VMoF6 (R-3, No. 148), Va(V)[0], 32-atom cell, from the pure elements by HSE06 => formation energy 6.64 eV
Hg2Zn5Se2Te5 (P1, No. 1), Hg(i)[0], 28-atom cell, from the pure elements by r2SCAN+D3(BJ)-ATM => formation energy 1.89 eV
Mn3Sn2S2 (R-3m), neutral S vacancy, 28-atom cell, from the pure elements by r2SCAN (remark: doubtful: it includes the strain energy of another functional's geometry) => formation energy 2.61 eV
Hf4ZrN4 (I4/m, No. 87), Hf(Zr)[0], 36-atom cell, from the pure elements by PBEsol => formation energy 0.22 eV
Na2H4AlO4Cl (P4/nmm), neutral Cl interstitial, 48-atom cell, from the pure elements by TM (remark: doubtful: it includes the strain energy of another functional's geometry) => formation energy 1.62 eV
ZrRhCuSi2 (I-4m2, No. 119), Zr(Cu)[0], 25-atom cell, from the pure elements by PBEsol => formation energy 0.50 eV
tetragonal sodium tetrathioantimonate, Vac(Sb)[0], 32-atom cell, from the pure elements by SCAN+rVV10 (remark: doubtful: it includes the strain energy of another functional's geometry) => formation energy 6.04 eV
La5Si3O (Fmmm, No. 69), Vac(La)[0] (14-fold site), 36-atom cell, from the pure elements by PET-MAD-S 1.6 (machine-learned potential) => formation energy 1.06 eV
ordered Sn0.25Si0.25Ge0.5 (Pmc21, No. 26), Si(Sn)[0] (site 2 of 2), 32-atom cell, from the pure elements by PBEsol => formation energy -0.14 eV
MgHf12Al3 (P4/mmm, No. 123), H(i)[0], 32-atom cell, from the pure elements by PBEsol => formation energy -0.70 eV
In4GeS3 (I4/mmm, No. 139), Vac(In)[0] (next to 1 Ge and 5 S), 32-atom cell, from the pure elements by LDA (remark: doubtful: it includes the strain energy of another functional's geometry) => formation energy 0.82 eV
Ti3Rh2NiGaAl2 (Amm2, No. 38), Vac(Rh)[0], 27-atom cell, from the pure elements by PBEsol => formation energy 3.30 eV
TiPtSTe3 (P3m1, No. 156), Vac(S)[0], 24-atom cell, from the pure elements by r2SCAN+rVV10 (remark: doubtful: it includes the strain energy of another functional's geometry) => formation energy 2.69 eV
Mg3La4Ag (P4/mmm, No. 123), Vac(Ag)[0], 32-atom cell, from the pure elements by HSE06 (remark: doubtful: it includes the strain energy of another functional's geometry) => formation energy 1.31 eV
MnAu12Ag3 (P4/mmm), neutral Mn-on-Au antisite (site 3 of 5), 32-atom cell, from the pure elements by r2SCAN => formation energy -0.52 eV
Sn3GeSi2N8 (R3m), neutral N vacancy (next to 1 Ge), 28-atom cell, from the pure elements by optB88-vdW (remark: doubtful: it includes the strain energy of another functional's geometry) => formation energy 1.60 eV
ScGeSb3Te7 (P3m1, No. 156), Vac(Te)[0] (site 7 of 7), 36-atom cell, from the pure elements by LDA (remark: doubtful: it includes the strain energy of another functional's geometry) => formation energy 1.67 eV
Hf2SnGeO8 (Pmmm, No. 47), Vac(Ge)[0], 48-atom cell, from the pure elements by HSE06 => formation energy 10.35 eV
ZrTiCSe (P63mc, No. 186), Ti(Zr)[0], 32-atom cell, from the pure elements by HSE06 (remark: doubtful: it includes the strain energy of another functional's geometry) => formation energy 0.57 eV
Mg2Sc6C (Fm-3m), neutral Sc vacancy, 36-atom cell, from the pure elements by TM (remark: doubtful: it includes the strain energy of another functional's geometry) => formation energy 2.58 eV
InTe (Fm-3m), neutral In-on-Te antisite, 32-atom cell, In-rich by PBEsol => formation energy 0.14 eV
InGa2As3 (P1, No. 1), Ga(i)[0], 36-atom cell, from the pure elements by vdW-DF3-opt2 (remark: doubtful: it includes the strain energy of another functional's geometry) => formation energy 2.18 eV
TiPtS4 (P-3m1, No. 164), S(Pt)[0], 36-atom cell, from the pure elements by r2SCAN+D3(BJ) => formation energy 2.61 eV
shandite-type Pd3Tl2S2, S(Tl)[0] (6-fold site), 28-atom cell, from the pure elements by LDA (remark: doubtful: it includes the strain energy of another functional's geometry) => formation energy 1.11 eV